Formula, Symmetry, System, Functional, Remark, Au–S nearest-neighbour bond length for charge -3 [Å], Gold displacement from the lattice site in the -3 charge state [Å]
1T-HfS₂, #164, Au dopant on a Hf site (Au_Hf), DD-RSH-CAM, this charge state isn't settled, 2.32, 1.44